Simulation summary

## Sn3C (space group P-3m1)
GGA-PBEsol results
remark: doubtful: it includes the strain energy of another functional's geometry
ΔE_f: 0.70 eV per atom

## NiTe₂ (space group #205)
DFT-LDA results
ΔE_f: -0.12 eV per atom
measured: NiTe2 (P-3m1): formation enthalpy = -21 kcal/mol (298 K)

## SrPbTi₂O₆ (space group #31)
GGA-PBE results
ΔE_f: -2.71 eV per atom

## Ga₃SbB₂N₆ (space group #156)
rev-vdW-DF2 results
ΔE_f: 0.15 eV per atom

## WMo₃Ir₂Pt₂ (space group #25)
PET-OMAD-S (machine-learned potential) results
ΔE_f: -0.33 eV per atom

## Na2SrGeS4 (space group I-42m)
GGA-PBEsol results
ΔE_f: -1.17 eV per atom

## In₃B₄As₃Sb₄ (space group #160)
GGA-PBEsol results
remark: doubtful: it includes the strain energy of another functional's geometry
ΔE_f: 0.32 eV per atom

## VN (space group #189)
MACE-MPA-0 (machine-learned potential) results
ΔE_f: -0.87 eV per atom
measured: VN (face centred cubic, Fm-3m): formation enthalpy = -218 kJ/mol

## TiNb₂TaSi₄ (space group #25)
GGA-PBE results
remark: doubtful: it includes the strain energy of another functional's geometry
ΔE_f: -0.35 eV per atom

## Sn₂PbSeTe₂ (space group #156)
r²SCAN results
ΔE_f: -0.39 eV per atom

## HfTa₃C₄ (space group #221)
GGA-PBE results
remark: doubtful: it includes the strain energy of another functional's geometry
ΔE_f: -0.75 eV per atom

## Cr4N3 (space group I4/mmm)
PET-OMat-S (machine-learned potential) results
ΔE_f: -0.41 eV per atom

## TaMoC₂ (space group #12)
GGA-PBE results
ΔE_f: -0.28 eV per atom

## TiSiC2 (space group P3m1), P3m1 order with 12% unlike pairs
GGA-PBE results
remark: doubtful: it includes the strain energy of another functional's geometry
ΔE_f: -0.19 eV per atom

## Mg₃ZnSi₂O₈ (space group #26)
GGA-PBEsol results
ΔE_f: -2.71 eV per atom

## GaAlO₃ (space group #155)
GGA-PBEsol results
ΔE_f: -2.51 eV per atom

## CaAu₂Si₂ (space group #139)
BLYP results
remark: doubtful: it includes the strain energy of another functional's geometry
ΔE_f: -0.41 eV per atom

## TlSe-type KInS₂ (space group #140)
r²SCAN results
ΔE_f: -1.16 eV per atom

## 6H-ZnS, relaxed from P63mc polymorph 2
PET-OMat-S (machine-learned potential) results
ΔE_f: -0.82 eV per atom
measured: ZnS (phase not stated): formation enthalpy = -1.06 eV/atom (298 K)

## KLiMoO₄ (space group #8)
GGA-PBEsol results
ΔE_f: -2.10 eV per atom

## Ga7As6Sb (space group I-4m2)
GGA-PBEsol results
ΔE_f: -0.27 eV per atom

## YAlSi₂O₇ (space group #5)
GGA-PBE results
ΔE_f: -3.03 eV per atom

## VTaTe₄ (space group #10)
GGA-PBEsol results
ΔE_f: -0.32 eV per atom

## GeSnS₂Se₂, two-dimensional crystal
GGA-PBE results
ΔE_f: -0.21 eV per atom